Simulation summary

| Formula | Space group | System | Method | Remark | Result |
|---|---|---|---|---|---|
| Pt4FeZn3 | I4/mmm, no. 139 | - | rMS-RPBEl | - | density of states within about 0.2 eV of the Fermi level 0.264 states/eV per atom; spin polarisation near the Fermi level -18.53 %; largest spin moment on one atom 3.324 μB |
| PdNb2S6 | C2/m | at 1.5 GPa | r2SCAN+rVV10 | - | density of states within about 0.2 eV of the Fermi level 0.144 states/eV per atom |
| Hg2CdTe3 | P-3m1, no. 164 | - | LDA | - | density of states within about 0.2 eV of the Fermi level 0.474 states/eV per atom; shear modulus (Hill average) 22.63 GPa; Young's modulus (Hill average) 60.66 GPa; elastic constant C11 93.01 GPa; elastic constant C12 45.66 GPa; elastic constant C13 51.08 GPa |
| Fe2CoPd | Cmmm, no. 65 | +0.5% biaxial strain parallel to (001) | r2SCAN | - | density of states within about 0.2 eV of the Fermi level 0.535 states/eV per atom; spin polarisation near the Fermi level -53.54 %; largest spin moment on one atom 3.063 μB |
| SrCd2InGe | I4mm | - | PBEsol | - | density of states within about 0.2 eV of the Fermi level 0.228 states/eV per atom |
| VMo5Sn2 | P-4m2, no. 115 | - | r2SCAN | - | density of states within about 0.2 eV of the Fermi level 0.562 states/eV per atom |
| Sc5RhAu4 | P4/mmm, no. 123 | - | optB86b-vdW | - | density of states within about 0.2 eV of the Fermi level 0.754 states/eV per atom |
| IrCu4Ag | P3m1, no. 156 | - | HISS | - | density of states within about 0.2 eV of the Fermi level 0.367 states/eV per atom |
| Hf4CrC2Te | P-6m2, no. 187 | - | PBEsol+SOC | - | density of states within about 0.2 eV of the Fermi level 0.398 states/eV per atom; largest spin moment on one atom 2.620 μB; largest orbital moment on one atom, in size 0.062 μB |
| MnFeGe | Pmmn, no. 59 | +2.4% biaxial strain parallel to (001), zero out-of-plane strain | HSE06 | - | density of states within about 0.2 eV of the Fermi level 0.396 states/eV per atom; spin polarisation near the Fermi level -5.03 %; largest spin moment on one atom 3.786 μB |
| La2Pd4As3Sb | P-4m2, no. 115 | - | LDA | - | density of states within about 0.2 eV of the Fermi level 0.439 states/eV per atom |
| ScPt5In2 | I4/mmm, no. 139 | - | r2SCAN | - | density of states within about 0.2 eV of the Fermi level 0.269 states/eV per atom |
| tantalum phosphide | Cmcm, no. 63 | - | v2-sregTM | - | density of states within about 0.2 eV of the Fermi level 0.411 states/eV per atom; mean Fermi velocity 5.319 10⁵ m/s |
| La2Ru2CPb2 | C2/m | at 0.5 GPa | TASK | - | density of states within about 0.2 eV of the Fermi level 0.435 states/eV per atom |
| Nb3Mo2Cu2 | R3m, no. 160 | - | r2SCAN | doubtful: the average over energy may be far from the value at the Fermi level itself, and can even change the other way | density of states within about 0.2 eV of the Fermi level 1.044 states/eV per atom |
| TiVInC | P63mc, no. 186 | - | MVS | - | density of states within about 0.2 eV of the Fermi level 0.586 states/eV per atom |